According to rev-vdW-DF2, Ru(chd)(CO)3 adsorbed on Ru(10-15) precovered with 5.9 O per nm² (1.69 nm² cell, chd: 1,3-cyclohexadiene) (remark: this method missed its lab check on clean surfaces; a ligand is bound by another atom than usual; the layer rearranges into a higher form than its reference, and a lower one may exist; an adsorbed state may be short-lived; it may split as it lands; the search may have missed a lower arrangement of the layer; it binds differently on the clean surface) has a shift in adsorption energy vs. the clean surface (positive if weaker) of 1.86 eV.